We ran SCAN on PtAg in P4/mmm (remark: doubtful) and found that its density of states within about 0.4 eV of the Fermi level is 0.687 states/eV per atom.
We ran PBEsol on the Al_{Mg}⁰ defect (next to 4 Al, 2 In and 6 Mg) in ordered MgAl₀.₅In₀.₅ in P2/m (32-atom host supercell) and found that its density of states within about 0.4 eV of the Fermi level is 0.401 states/eV per atom.
When NbMoCN in P3m1 is calculated with rSCAN, the density of states within about 0.4 eV of the Fermi level is 0.327 states/eV per atom.
We ran LDA on the Zn_{In} defect in ordered In₀.₂₅Ga₀.₇₅Te in P3m1 (1-in-4 replacement) (remark: doubtful) and found that its density of states within about 0.4 eV of the Fermi level is 0.114 states/eV per atom.
When WMoIrCo5 in Amm2 is calculated with PBEsol, the density of states within about 0.4 eV of the Fermi level is 0.864 states/eV per atom, the spin polarisation near the Fermi level is -1.00 % and the largest spin moment on one atom is 0.514 μB.
We ran r2SCAN+D3(BJ) on the Se_{Au}⁰ defect (2-fold site) in β-gold monoselenide (36-atom host supercell) and found that its density of states within about 0.4 eV of the Fermi level is 0.189 states/eV per atom.
We ran PBEsol on beta-molybdenum digermanide in I4/mmm and found that its density of states within about 0.4 eV of the Fermi level is 0.274 states/eV per atom.
We ran PBE on ordered Zr₀.₅Ti₀.₅Si₂ in P2₁/m and found that its density of states within about 0.4 eV of the Fermi level is 0.278 states/eV per atom.
We ran vdW-DF-C09 on TiNb₂MoN₄ in P2/m and found that its density of states within about 0.4 eV of the Fermi level is 0.327 states/eV per atom.
When the Pd_{Rh} defect in RhCoAl₂ in P4/mmm (with 25% palladium) is calculated with TPSS, the density of states within about 0.4 eV of the Fermi level is 0.341 states/eV per atom, the spin polarisation near the Fermi level is 32.98 %, the net spin moment of the cell is 1.875 μB and the largest spin moment on one atom is 0.548 μB.
When zirconium(IV) carbide in Immm is calculated with r²SCAN, the density of states within about 0.4 eV of the Fermi level is 0.140 states/eV per atom.
We ran r²SCAN on Zr2GeSi3 in C2 and found that its density of states within about 0.4 eV of the Fermi level is 0.307 states/eV per atom.